DFT results

formula & space group & case & functional & remark & result \\
\hline
Co$_{2}$PtSi$_{2}$ & P4/mbm, No. 127 & - & MACE-MPA-0 (machine-learned potential) & - & volume 11.9 A^3/atom \\
Mg$_{2}$Ir$_{3}$Sb & - & (10$\bar{1}$0)-oriented film, about 8 Å thick (on the ordered crystal's own axes), with Cd for the outermost Mg & optB88-vdW & - & vacuum work function 4.82 eV \\
TiCoGe & P31m, No. 157 & point defect Bi$_{\mathrm{Co}}$, 1 in 9 & PBEsol & - & density of states N(E) averaged over approximately E$_{F}$ ± 0.4 eV 0.778 states/eV per atom; spin polarization around the Fermi energy -0.50 %; total spin moment per cell 1.916 μ_B; largest on-site spin moment 0.434 μ_B \\
Ba$_{3}$FeTa$_{2}$O$_{9}$ & P$\bar{3}$m1, No. 164 & neutral point defect Fe$_{\mathrm{Ta}}$, 30-atom cell, from the pure elements & MS0 & doubtful: it includes the strain energy of another functional's geometry & defect formation enthalpy ΔH$_{f}$ 4.67 eV \\
Tl2MnSnTe4 & I-42m & neutral Mn vacancy, 32-atom cell & PBEsol+DMFT & not the ground state & maximum long-time d-shell magnetic moment in the paramagnetic phase 4.745 μ_B; highest instantaneous on-site magnetic moment of the d electrons 4.774 μ_B \\
BaSrZn$_{2}$SiSn & P3m1, No. 156 & neutral point defect Zn$_{\mathrm{Sn}}$, 24-atom cell & r2SCAN & - & density of states N(E) averaged over approximately E$_{F}$ ± 0.4 eV 0.344 states/eV per atom \\
PtCu$_{2}$ & I4$_{1}$/amd, No. 141 & (001) slab, 11.1 Å film & SevenNet-0 (machine-learned potential) & - & surface energy γ 1.72 J m-2 \\
1T-palladium ditelluride & - & point defect S$_{\mathrm{Te}}$, 1 in 36 & HSE06 & - & density of states N(E) averaged over approximately E$_{F}$ ± 0.4 eV 0.391 states/eV per atom \\